DFT results

We ran HSE06 hybrid DFT on HfNbMnCo in F-43m and found that its net magnetization is 0.3 Bohr magnetons per atom.
We ran HSE06 hybrid DFT on a Ni₆Zn₈Ga(10-11) slab in R-3 (11.1 Å slab) (remark: doubtful: it includes the strain energy of another functional's geometry) and found that its surface energy σ is 1.4 J m-2.